DFT results

Compound	Space group	Method	Result
NiH6I2	C2/m	r²SCAN+rVV10	m_e*[001] 0.44 m₀; conduction-band effective mass along a 23 m₀
Li2PbMg3O6	C2/m	DFT-r2SCAN	effective mass of electrons at an angle of 11° to [101] 0.36 m₀; m_e* along b 0.47 m₀; effective mass of electrons at an angle of 12° to [10−1] 0.48 m₀
Na2CeMgTe4	P2/m	r²SCAN+rVV10	m_e* along b 16 m₀
CaCrH5	Pnma	DFT-r2SCAN	conduction-band effective mass along a 0.89 m₀; m_e*[001] 33 m₀
ZnAlPS	R3m	DFT-r2SCAN	in-plane electron effective mass m*_ab 0.36 m₀; m_e*[001] 0.42 m₀
C6H6BBrO2 (bromophenylboronic acid)	P-1	r²SCAN+rVV10	effective mass of electrons at an angle of 21° to [1−10] 1.3 m₀; effective mass of electrons at an angle of 11° to [110] 2.5 m₀; m_e* at 12° from c 6.5 m₀
Pb6In10S21	C2/m	DFT-r2SCAN	m_e* along b 0.42 m₀; electron effective mass along [101] 0.71 m₀; m_e* at 26° from c 1.1 m₀
Rb2LaAcSe4	P2/m	r²SCAN+rVV10	effective electron mass at 20° to the a direction 0.60 m₀; m_e* along b 0.66 m₀; electron effective mass at 20° from the normal to the ab plane 0.72 m₀